crystal & symmetry & theory & result & measured \\
\hline
AlPO$_4$ & I4/m, No. 87 & r²SCAN & calculated band gap E$_g$ 2.99 eV & AlPO4 (phase not stated): optical gap = 8.1 eV \\
Fe$_3$CoK$_3$O$_8$ & P1, No. 1 & HSE06 & theoretical density 3.06 g/cm³ & - \\